{"formula": "rhombohedral Sc2Se3", "sg": "R-3m", "case": "nanosheet, 2 layers", "xc": "HSE06+D3", "energy of cleavage [J/m2]": 0.23}
{"formula": "monoclinic Mg2NiBr6", "sg": "C2/m", "case": "nanosheet, 2 layers", "xc": "PET-OMat-S+D3(BJ) (machine-learned potential)", "energy of cleavage [J/m2]": 0.23}
{"formula": "trigonal Li2HfBr6", "sg": "P-31m", "case": "nanosheet, 1 layer", "xc": "r²SCAN+D3(BJ)", "energy of cleavage [J/m2]": 0.20}
{"formula": "monoclinic HfSTe", "sg": "P2/m", "case": "nanosheet, 1 layer", "xc": "PET-MAD-S 1.6+D3(BJ) (machine-learned potential)", "energy of cleavage [J/m2]": 0.38}
{"formula": "triclinic CuC3NH4I", "sg": "P-1", "case": "nanosheet, 2 layers", "xc": "PET-MAD-S 1.6+D3(BJ) (machine-learned potential)", "energy of cleavage [J/m2]": 0.25}
{"formula": "Hf5S5Se3Te2", "sg": "Cm", "case": "sheet, 1 layer", "xc": "r²SCAN+D3(BJ)", "energy of cleavage [J/m2]": 0.31}
{"formula": "monoclinic MoVS3Se", "sg": "Cm", "case": "nanosheet, 1 layer", "xc": "r²SCAN+D3(BJ)+SOC", "energy of cleavage [J/m2]": 0.50}
{"formula": "ZrTiS4", "sg": "P2/m", "case": "sheet, 1 layer", "xc": "r²SCAN+D3(BJ)", "energy of cleavage [J/m2]": 0.37}
{"formula": "orthorhombic AgC4N3", "sg": "Ima2", "case": "nanosheet, 2 layers", "xc": "r²SCAN+D3(BJ)", "energy of cleavage [J/m2]": 0.31}
{"formula": "monoclinic WMo2SSe5", "sg": "Cm", "case": "nanosheet, 2 layers", "xc": "PET-OMAD-S+D3(BJ) (machine-learned potential)", "energy of cleavage [J/m2]": 0.91}
{"formula": "rhombohedral PbBi2Po4", "sg": "R-3m", "case": "nanosheet, 2 layers", "xc": "rVV10", "energy of cleavage [J/m2]": 0.54}
{"formula": "rhombohedral BaBi2O4", "sg": "R-3m", "case": "nanosheet, 1 layer", "xc": "SevenNet-0+D3(BJ) (machine-learned potential)", "energy of cleavage [J/m2]": 0.39}
{"formula": "MoO2Cl2", "sg": "Pmc21", "case": "sheet, 2 layers", "xc": "r²SCAN+rVV10", "energy of cleavage [J/m2]": 0.09}
{"formula": "monoclinic Sn3S4Se2", "sg": "C2/m", "case": "nanosheet, 1 layer", "xc": "PET-MAD-S 1.6+D3(BJ) (machine-learned potential)", "energy of cleavage [J/m2]": 0.29}
{"formula": "tetragonal ordered AuBr0.5I0.5", "sg": "P42cm", "case": "nanosheet, 4 layers", "xc": "optB88-vdW", "energy of cleavage [J/m2]": 0.37}
{"formula": "monoclinic NbTi2Sn2S10", "sg": "C2/m", "case": "nanosheet, 2 layers", "xc": "r²SCAN+D3(BJ)", "energy of cleavage [J/m2]": 0.37}
{"formula": "tetragonal SrHI", "sg": "P4/nmm", "case": "nanosheet, 2 layers", "xc": "r²SCAN+D3(BJ)", "energy of cleavage [J/m2]": 0.26}
{"formula": "monoclinic Hf2Zr3S7Se3", "sg": "Cm", "case": "nanosheet, 2 layers", "xc": "r²SCAN+rVV10", "energy of cleavage [J/m2]": 0.31}
{"formula": "monoclinic LiTlCl4", "sg": "C2/m", "case": "nanosheet, 2 layers", "xc": "rVV10", "energy of cleavage [J/m2]": 0.24}
{"formula": "monoclinic Bi5SbSe3Te6", "sg": "Cm", "case": "nanosheet, 1 layer", "xc": "r²SCAN+D3(BJ)", "energy of cleavage [J/m2]": 0.30}
{"formula": "monoclinic ordered InSe0.75S0.25", "sg": "Pm", "case": "nanosheet, 2 layers", "xc": "MACE-MPA-0+D3(BJ) (machine-learned potential)", "energy of cleavage [J/m2]": 0.29}
{"formula": "Hf2NbSnS8", "sg": "P2/m", "case": "sheet, 1 layer", "xc": "r²SCAN+D3(BJ)", "energy of cleavage [J/m2]": 0.34}
{"formula": "rhombohedral CrCl3", "case": "nanosheet, 1 layer", "xc": "rev-vdW-DF2", "energy of cleavage [J/m2]": 0.22}
{"formula": "monoclinic Sn2WMo2S10", "sg": "Cm", "case": "nanosheet, 1 layer", "xc": "rVV10", "energy of cleavage [J/m2]": 0.42}